DFT results

## Sr6SnSiO2 (Fm-3m, #225)
TPSS results
remark: doubtful: it includes the strain energy of another functional's geometry
formation energy from the elements: -1.5 eV per atom